DFT results

optB86b-vdW on r²SCAN geometries run on Ta2N in P-31m, dissolved Rh, rich limits set by the pure elements or spontaneous vacancies, ignoring other compounds (remark: the same calculation in r2SCAN missed its lab check) finished: equilibrium activation energy of diffusion by Ta vacancies, from its most stable site (Ta-rich) = 5.43 eV, equilibrium activation energy of diffusion by Ta vacancies, from its most stable site (N-rich) = 3.89 eV